Calculated properties

formula	symmetry	case	method	remark	result
yttrium chromite (YCrO₃)	Pnma	+2% biaxial strain in the (100) plane	r²SCAN	not the ground state	maximum first-shell Y–neighbour separation r_max 2.732 angstrom; strain along the (100) plane normal -1.756 %
Y₃GeN₃O₂	Fmm2	-	r²SCAN	-	maximum first-shell Y–neighbour separation r_max 2.774 angstrom
YLuSi₂O₇	C2/m	-0.5% biaxial strain in the (100) plane	r²SCAN	-	maximum first-shell Y–neighbour separation r_max 2.326 angstrom; strain along the (100) plane normal 0.557 %
Lu-Y-In-Ga compound LuYIn₄Ga₂	Pmm2	+2% biaxial strain in the (001) plane	GGA-PBEsol	-	maximum first-shell Y–neighbour separation r_max 3.193 angstrom; strain along the (001) plane normal -1.545 %
YSc5N6	Pmmm	-0.8% biaxial strain in the (001) plane	r²SCAN	-	maximum first-shell Y–neighbour separation r_max 2.365 angstrom; strain along the (001) plane normal 0.383 %
Y₂GeSiO₇	Cm	+1% uniaxial strain along [001]	GGA-PBEsol	-	maximum first-shell Y–neighbour separation r_max 2.322 angstrom; mean transverse normal strain -0.338 %
Ba₂YCu₅S₆ (barium yttrium copper sulfide)	C2/m	-0.75% biaxial strain in the (100) plane	GGA-PBE	-	maximum first-shell Y–neighbour separation r_max 2.771 angstrom; strain along the (100) plane normal 0.702 %
Y-Hf-Ta compound YHf₂Ta	Pmm2	-2.4% biaxial strain in the (001) plane	GGA-PBE	-	maximum first-shell Y–neighbour separation r_max 3.357 angstrom; strain along the (001) plane normal 2.421 %
LaYSc2O6	Cm	+1.5% uniaxial strain along [100]	r²SCAN	-	maximum first-shell Y–neighbour separation r_max 2.448 angstrom; mean transverse normal strain -0.283 %
YGaSc2Al2N6	C2	at 2 GPa	GGA-PBE	-	maximum first-shell Y–neighbour separation r_max 2.356 angstrom; volumetric strain -1.242 %
Y-Fe-Cu compound YFeCu	Imma	+1% biaxial strain in the (001) plane	GGA-PBE	-	maximum first-shell Y–neighbour separation r_max 3.210 angstrom; strain along the (001) plane normal -1.050 %
ordered YGaAl₀.₅In₀.₅N₃	P1	-0.75% uniaxial strain along [001]	DFT-LDA	-	maximum first-shell Y–neighbour separation r_max 2.319 angstrom; mean transverse normal strain 0.289 %